We ran DFT-PBEsol on a (010)-oriented surface of lanthanum cobalt germanide (La₃Co₂Ge₄) (C2/m, No. 12) (thickness t = 6.2 Å) and found that its ⟨dNN⟩ is 2.527 angstrom, its film thickness (nucleus to nucleus) is 4.615 angstrom and its minimum distance between any two atoms is 2.334 angstrom. When NbMo4 (Fmmm) is calculated with N12, the D(E) averaged from about 0.2 eV below to about 0.2 eV above EF is 0.576 states/eV per atom. We ran r²SCAN+D3(BJ) on neutral V_Y in yttrium aluminum oxide (Y₃AlO₆) (R3̄, No. 148) (supercell size: 40 atoms) and found that its total magnetic moment per cell is 3 μB and its largest atomic spin magnetic moment is 0.543 μB. We ran r²SCAN+rVV10 on Hf_Ti (14-fold site) in intermetallic Ti₃Co₄Zn (R3̄m, No. 166) (1-in-12 replacement) and found that its D(E) averaged from about 0.4 eV below to about 0.4 eV above EF is 0.410 states/eV per atom, its spin polarization ratio near the Fermi energy is 56.80 %, its total magnetic moment per cell is 8.062 μB and its largest atomic spin magnetic moment is 1.151 μB. We ran vdW-DF-cx on a (110)-oriented surface of intermetallic Rh₇In₃ (C2/m, No. 12) (thickness t = 7.7 Å) and found that its work function φ is 4.53 eV. When SrMgAgZn (R3m) is calculated with PET-MAD-S 1.6 (machine-learned potential), the stiffness matrix element C44 is 13.83 GPa, the Poisson's ratio (Voigt–Reuss–Hill average) is 0.292, the longitudinal sound speed in the polycrystalline material is 3.599 km/s, the shear sound speed (polycrystalline) is 1.950 km/s and the elastic-constant Debye temperature TD is 219.2 K. We ran DFT-r2SCAN on a (110)-oriented surface of B2 NpTe (thickness t = 7.8 Å) and found that its magnetization M is 2.43 μ_B/atom. We ran DFT-PBEsol on Ir substituting for Pb in β-PbO (Pbcm) (1 in 16) and found that its calculated E_gap (HOMO-LUMO) is 0.209 eV.